Computed values

According to PET-OMat-S (machine-learned potential), HfMo3N4 (Pm-3m, No. 221) has a Voigt–Reuss–Hill shear modulus of 111.1 GPa, an E_Hill of 299.2 GPa, an elastic stiffness constant C11 of 601.5 GPa, an elastic stiffness constant C12 of 186.2 GPa, an elastic stiffness constant C44 of 71.11 GPa and a νH of 0.346.